r2SCAN+rVV10 predicts that Li₂KAsSe₄ in I4̄2m, no. 121 has an atomic volume of 25.2 Å³ per atom.
r2SCANh gives CrBe₇Ag₁₆Ge₈S₃₂ in I4̄, no. 82 a density of 4.48 g cm⁻³ and an energy relative to competing phases of 17 meV per atom.
r²SCAN predicts that the (0001) face of Nb₂Ti₃Ge₃ in P6₃/mcm, no. 193 has a surface energy γ of 1.89 J/m2.
r²SCAN predicts that Ca7BeMo8O32 in P1 has a total magnetic moment per atom of 0.00 μB/atom.